First-principles data

monoclinic ZrO2, Ge incorporated on the Zr sublattice (GeZr), charge +1, spin 1/2, about C1 symmetry, nucleus: Zr with 7 O at 2.02 to 2.29 Å, 2.14 Å from the atom with the most spin by DD-PBE0 on HSE06 geometries (remark: the isotropic part lacks core polarization) => axial hyperfine parameter b of ⁹¹Zr (defined by A∥ = a + 2b) -0.49 MHz